DFT results

HISS run on Mo₃S₁₀Ta₂ (#8), 2D form, 1 ML finished: work function = 6.3 eV
DFT-PBEsol run on Hf2MoRu (P4/mmm), (110) surface, 4.6 Å film finished: work function = 4.0 eV